Calculated properties

MnCuAl4 (space group I422) by SevenNet-0 (machine-learned potential) -> bulk elastic modulus 84 GPa
Na2Cr2Al2O7 (space group Cc) by r²SCAN -> net spin moment 0.46 μB per atom